According to GGA-PBEsol, Ca2ZrSnS6 (P21/c) has a volume of 21.6 Å^3/atom.

At the HSE level, a Co2Ni(001) slab (I41/amd) (10.3 Å film) (remark: doubtful: it includes the strain energy of another functional's geometry) shows an E_surf of 1.31 J m⁻².

At the HSE level, a V2Mo13(110) slab (P-1) (8.3 Å film) shows a calculated band-gap energy of 0.00 eV.

According to r²SCAN, a neutral silicon vacancy defect (Va_Si) (next to 8 Nb and 2 V) in Nb4VSi3 (C2/c) (32-atom cell) has a DOS within ~0.4 eV of E_F of 0.615 states/eV per atom.